DFT results

Sr<sub>2</sub>AuSb in Fm-3m, #225
functional: r²SCAN+rVV10
compression modulus: 43 GPa

KH<sub>2</sub>PO<sub>3</sub>S in Cm, #8
functional: DFT-r2SCAN
compression modulus: 26 GPa